Crystal; System; Theory; Remark; Cu 2p3/2 BE (vs. E_F, one-point calibration to experiment) [eV]; ΔBE(Cu 2p3/2) vs. the substrate peak [eV]; Initial-state Cu 2p3/2 chemical shift referenced to the substrate signal [eV]; Core-hole screening contribution to the Cu 2p3/2 BE shift relative to the substrate signal [eV]
bare Cu(111); "surface Cu atom (bonded to H and 9 Cu; level with the adsorbate-free surface's top heavy atom; one of 2 alike) beside reacted AlH3(NEtMe2) (split into C4H13AlN (on Cu) and H (on Cu)), coverage 1.14 per nm²"; r²SCAN ΔSCF on r²SCAN+rVV10 geometries; "its lab check passed, but had no case like this; other products may be lower"; 932.70; -0.11; -0.17; 0.06